4H-carborundum (P6$_{3}$mc), Sr-on-Si substitution (SrSi), 4H polytype, quasi-cubic (k) Si site, charge -2 / HSE06 (partly with r2SCAN force constants) + T-matrix (remark: not checked against measurements; the defect's scattering is probably a little low; a charged defect's resonance can depend on the cell's size; from a small supercell, whose images affect the defect strongly) / lowest resonance frequency of phonon scattering from scattering phase shifts, sharp and broad resonances alike 3.2 THz
IGZO (R3m), As-on-O substitution (AsO), ordered model, (1 Ga + 3 Zn)-coordinated O site, charge -1 / HSE06 (partly with r2SCAN force constants) + T-matrix (remark: not checked against measurements; the defect's scattering is probably a little low; a charged defect's resonance can depend on the cell's size; the change in the bonds probably reaches beyond the atoms calculated; the real, disordered material conducts heat much less well) / lowest resonance frequency of phonon scattering from scattering phase shifts, sharp and broad resonances alike 2.1 THz